Calculated properties

When a neutral Cl vacancy in Rb2LiLuCl6 (space group Fm-3m) (40-atom cell) is calculated with r²SCAN, the calculated maximum bandgap in the neighbourhood of the Fermi energy is 4.242 eV and the calculated energy separation between the highest filled and lowest empty states is 1.194 eV.
We ran rev-vdW-DF2 on a Sb-on-Te substitution (Sb(Te)) (site 2 of 5) in Cd2 Pb5 Se2 Te5 (space group No. 8) (substituted fraction x = 1/15) (remark: doubtful: it includes the strain energy of another functional's geometry) and found that its energy of substitution is 1.21 eV.
In experiments on B (β, R-3m), the band gap is 1.53 eV (direct). When α-B (space group R-3m) is calculated with LMBJ, the calculated maximum bandgap in the neighbourhood of the Fermi energy is 1.769 eV and the calculated energy separation between the highest filled and lowest empty states is 1.769 eV.
We ran GGA-PBEsol on the Mg1 Ni1 Sc1(110) surface (space group No. 123) (9.0 Å thick) and found that its density of states within about 0.2 eV of the Fermi energy is 0.740 states/eV per atom.
When the Ca2 O3 Zn1(100) surface (space group No. 36) (11.2 Å thick) is calculated with r²SCAN, the surface energy is 0.89 J/m².
When Bi1 Ga2 P1 (space group No. 122) is calculated with HSE, the calculated bandgap is 0.46 eV.
When Sn substituting for Al in YSc2AlO6 (space group R3) (1 in 4) is calculated with AM05 (remark: doubtful: it includes the strain energy of another functional's geometry), the energy of substitution is 4.67 eV.
When the Co4 Ni1 Pd1(11-20) surface (space group No. 187) (5.1 Å thick) is calculated with BEEF-vdW (remark: doubtful: it includes the strain energy of another functional's geometry), the surface energy is 2.11 J/m².
We ran DFT-LDA on a neutral vanadium vacancy (Vac(V)) (site 2 of 2) in Ru1 Si2 V5 (space group No. 115) (32-atom simulation cell, with respect to the elemental phases) (remark: doubtful: it includes the strain energy of another functional's geometry) and found that its defect formation enthalpy ΔHf is 3.40 eV.
We ran r²SCAN on a Sc-on-Ti substitution (Sc(Ti)) in Ni2 Si6 Ti1 (space group No. 164) (substituted fraction x = 1/4) and found that its energy of substitution is -0.28 eV.
When B3 N1 Ti3 (space group No. 63) is calculated with HSE, the density of states within about 0.4 eV of the Fermi energy is 0.230 states/eV per atom.
When the Ge1 Hf1 N2 O1(010) surface (space group No. 9) (6.2 Å thick) is calculated with DFT-LDA (remark: doubtful: it includes the strain energy of another functional's geometry), the surface energy is 1.37 J/m².
We ran GGA-PBEsol on neutral antisite Ni on the Cr sublattice (Ni(Cr)) in Cr1 Ni2 (space group No. 139) (27 atoms per supercell) and found that its density of states within about 0.4 eV of the Fermi energy is 1.239 states/eV per atom.
When the Au2 Mg1 Sc1(110) surface (space group No. 225) (14.0 Å thick) is calculated with PET-OMat-S (machine-learned potential), the surface energy is 1.01 J/m².
When Ti2TaNbSe8 (space group Cm) is calculated with r²SCAN, the density of states within about 0.4 eV of the Fermi energy is 0.390 states/eV per atom.
When a neutral La self-interstitial (La(i)) in Ge2 La3 Pt4 Si2 (space group No. 71) (33-atom simulation cell, with respect to the elemental phases) is calculated with r²SCAN, the defect formation enthalpy ΔHf is 3.36 eV.
When As7 Cu6 Pb1 Pt2 Sr4 (space group No. 8) (far configuration) is calculated with HSE12s, the density of states within about 0.4 eV of the Fermi energy is 0.302 states/eV per atom.
When Cu3 Ge1 (space group No. 139) is calculated with PET-MAD-S 1.6 (machine-learned potential), the V/N is 12.4 Å^3/atom.
We ran DFT-LDA on a neutral Rb vacancy (V(Rb)) in Au1 K1 Rb1 Sb1 (space group No. 11) (32-atom simulation cell, with respect to the elemental phases) (remark: doubtful: it includes the strain energy of another functional's geometry) and found that its defect formation enthalpy ΔHf is 1.53 eV.
When the Cr5 Mn1 Rh6(010) surface (space group No. 65) (16.9 Å thick) is calculated with r²SCAN (remark: not the ground state; doubtful: it includes the strain energy of another functional's geometry), the surface energy is 2.34 J/m².
We ran HISS on Pd4Cd4Bi (space group C2/m) and found that its density of states within about 0.4 eV of the Fermi energy is 0.277 states/eV per atom.
We ran optB88-vdW on the Cd2 Po1 S1(110) surface (space group No. 122) (4.4 Å thick) and found that its ionisation energy is 5.46 eV.
When η-AuSn4 (space group No. 68) is calculated with DFT-LDA, the density of states within about 0.4 eV of the Fermi energy is 0.429 states/eV per atom.
When Cd2 Mg2 S1 Se5 Zn2 (space group No. 5) is calculated with GGA-PBEsol, the crystallographic density Dx is 4.621 g cm⁻³, the average nearest-neighbor distance is 2.480 Å, the lattice parameter a is 5.826 Å, the cell length b is 17.60 Å, the lattice constant c is 5.826 Å and the conventional unit cell angle β is 90.13 degrees.
We ran MACE-MPA-0 (machine-learned potential) on the O8 Pb2 Te1 U1(001) surface (space group No. 14) (7.9 Å thick) and found that its surface energy is 0.48 J/m².
When the Au2 Si2 Th1(100) surface (space group No. 139) (8.6 Å thick) is calculated with MS0 (remark: doubtful: it includes the strain energy of another functional's geometry), the surface energy is 1.27 J/m².
When Pb3 S1 Se2 (space group No. 15) is calculated with GGA-PBEsol, the bulk modulus B is 55 GPa.
We ran DFT-LDA on CaRh3O4 (space group Pm-3n) and found that its density of states within about 0.4 eV of the Fermi energy is 0.949 states/eV per atom.
We ran HSE on Bi1 In2 La1 O6 (space group No. 31) and found that its crystallographic density Dx is 8.073 g cm⁻³, its average nearest-neighbor distance is 2.183 Å, its lattice parameter a is 8.191 Å, its cell length b is 6.003 Å, its lattice constant c is 5.635 Å and its mean separation ⟨d⟩ between bismuth and its 8 closest neighbors is 2.610 Å.
When the S5 Se1 Zn6(10-10) surface (space group No. 157) (17.2 Å thick) is calculated with HSE, the ionisation energy is 6.65 eV.
When Mg2ZnHgSe2Te2 (space group Amm2) is calculated with MACE-MPA-0 (machine-learned potential), the polycrystalline shear wave velocity is 1.771 km s⁻¹ and the θD from the mean sound velocity is 189.1 K.
We ran PET-OMAD-S (machine-learned potential) on the Ge5 Sn1(001) surface (space group No. 11) (10.1 Å film with H-terminated surfaces) and found that its surface energy referenced to the bulk and molecular H2 is 0.287 J/m².